compound; space group; theory; remark; second-order elastic constant C11 [GPa]; second-order elastic constant C12 [GPa]; second-order elastic constant C13 [GPa]; second-order elastic constant C33 [GPa]; second-order elastic constant C44 [GPa]
TiCuAl4; P4/mmm; EAM (force field); doubtful: it relaxed to a cell whose proportions differ from the given one's by over 8%; 59.83; 112.7; 72.51; 88.69; 9.04